1. gamma-GaSe, point defect Zr_Ga (site 1 of 2), 1 in 14: DFT (LDA) (remark: doubtful: it includes the strain energy of another functional's geometry) ΔE_sub 1.0 eV
2. ordered HfSn0.5Ge0.5O4 [Pmmm, orthorhombic], point defect Cl_O (next to 1 Hf and 2 Sn), 1 in 24: r²SCAN+rVV10 calculated widest gap in the density of states around EF 2.268 eV, calculated HOMO-LUMO gap 0.000 eV
3. InGa4Sb5 [I-4]: DFT-PBEsol elastic modulus C44 35.74 GPa, νH 0.260, empirically predicted hardness HV 4.251 GPa, longitudinal wave velocity of the polycrystalline aggregate 3.932 km s⁻¹, aggregate shear-wave velocity VS 2.240 km s⁻¹, θD from the mean sound velocity 239.4 K
4. La3Au2Ag3 [P-62m, hexagonal]: DFT-PBEsol lowest Γ-point phonon frequency excluding acoustic modes (imaginary reported as negative) 45.20 1/cm
5. wurtzite InN [P63mc], Li substituting for In, 1 in 18: r²SCAN+D3(BJ)-ATM (remark: doubtful: the moment doesn't fit the electron count, so bands are partly filled on this k-mesh) net spin magnetization integrated over the cell 1.778 μB, maximum local spin moment 0.282 μB
6. NiCu4 [I4/m, tetragonal]: PBEsol+DMFT calculated VBM–CBM gap 0.0 eV; vs experiment: Cu0.8Ni0.2 (alloy): band gap = 0 eV (metallic, no gap)
7. Ga2Al3BAs6 [Pm, monoclinic], point defect In_Ga (site 2 of 2), 1 in 4: DFT-r2SCAN ΔE_sub 0.4 eV
8. SrAgAl6 [P4/mmm, tetragonal], neutral point defect V_Sr, 32-atom cell: OFR2 average DOS within approximately ±0.4 eV of the Fermi level 0.290 states/eV per atom
9. Cu3In [I4/mmm, tetragonal]: DFT-r2SCAN average DOS within approximately ±0.2 eV of the Fermi level 0.264 states/eV per atom, average electron speed at the Fermi level 12.87 10⁵ m/s
10. IrO2 [P42/mnm], (101) surface, 7.7 Å film: DFT-r2SCAN specific surface energy 2.0 J/m^2
11. Al2S3 [C2/m, monoclinic]: DFT-r2SCAN calculated widest gap in the density of states around EF 2.134 eV, calculated HOMO-LUMO gap 2.134 eV; vs experiment: Al2S3 (α, P61): band gap = 4.1 eV (300 K)
12. Sr3Sn2GeF18 [Immm]: mBEEF (remark: doubtful: it includes the strain energy of another functional's geometry) E_f -3.3 eV/atom
13. ScRhAs(001) [Pnma, orthorhombic], 3.7 Å film: SG4 (remark: doubtful: it includes the strain energy of another functional's geometry) specific surface energy 1.7 J/m^2
14. Mn2Fe9Pt [P2/m, monoclinic]: DFT-PBEsol unit cell dimension a 6.353 angstrom, lattice constant b 2.795 angstrom, c 8.041 angstrom
15. KAcSeTe(11-20) [R3m, rhombohedral], 9.3 Å film: HSE12 calculated VBM–CBM gap 3.1 eV
16. NbCrGaC(11-20) [P63mc, hexagonal], 4.5 Å film: DFT-r2SCAN work function φ 3.7 eV
17. Pb3SnSe3Te [P4mm], (110) surface, 15.7 Å film: DFT-r2SCAN electron affinity (EA) 3.8 eV
18. CaAl2O4 [P21/m], H substituting for O (site 3 of 4), 6.25% H: DFT-HSE06 (remark: doubtful) calculated HOMO-LUMO gap 1.382 eV
19. Ag2In6Sn [Cm, monoclinic], neutral point defect C_i, 27-atom cell, from the pure elements: r²SCAN+SOC formation energy E_f 2.5 eV
20. Ge3N4, (0001) film, about 8 Å thick, with Sb for the outermost N: MS2 electron affinity (EA) 4.4 eV
21. CaPd2GaGe(100) [P4/nmm, tetragonal], 4.2 Å film: DFT-PBEsol average DOS within approximately ±0.2 eV of the Fermi level 0.586 states/eV per atom
22. Ti2V11 [R-3m, rhombohedral], neutral point defect v_V (16-fold site), 52-atom cell, V-rich: DFT-PBEsol formation energy E_f 4.7 eV
23. Sc3Ru2Co [P4/mmm, tetragonal]: MACE-MPA-0 (machine-learned potential) E_f -0.5 eV/atom
24. YNiAl3 [Pnma], (001) surface, 15.8 Å film: DFT-r2SCAN average nearest-neighbor distance 2.509 angstrom, film thickness (nucleus to nucleus) 15.20 angstrom, shortest interatomic distance d_min 2.297 angstrom